Computed values

crystal & space group & case & theory & energy of formation [eV per atom] \\
\hline
K2VBr6 & Fm-3m & - & PBEsol & -1.36 \\
rhombohedral Hf$_{6}$AlN & R$\bar{3}$, No. 148 & - & PET-OMAD-S (machine-learned potential) & -0.56 \\
Ta2Te3 & P21/m & sheet, 1 layer & r2SCAN+D3(BJ) & -0.25 \\
AgIrAu10 & P-1 & - & PBEsol & 0.09 \\